Simulation summary

With PBEsol ΔSCF on r2SCAN+rVV10 geometries, we obtain for an N atom (in C8H24N4Ta; bonded to 2 C and Ta; accepting an H bond from O; one of 4 alike) of the adsorbed product of the step O-H* + Ta(NMe2)5 → O-Ta(NMe2)4* + HNMe2 on (101) surface of α-cristobalite SiO₂ with a single-silanol density of 4.9 nm⁻² (coverage 0.61 per nm²) (remark: not checked against measurements; the product may have lower forms) a core-level N 1s binding-energy shift (relative to N bonded to 2 C and Ta in gaseous Ta(NMe2)5, a mean over 5 such atoms) of 0.64 eV.

With PBEsol ΔSCF on r2SCAN+rVV10 geometries, we obtain for an N atom (bonded to 2 C and Hf, and to Zr of the surface; one of 2 alike) of intact adsorbed Hf(NEtMe)4 on hydroxylated monoclinic ZrO2(-111), with 4.5 bridging OH per nm² (coverage 0.75 per nm²) (remark: not checked against measurements; at best metastable, as a reacted form is lower; a bond of the surface opens) a core-level N 1s binding-energy shift (relative to N bonded to 2 C and Hf in gaseous Hf(NEtMe)4) of -0.61 eV.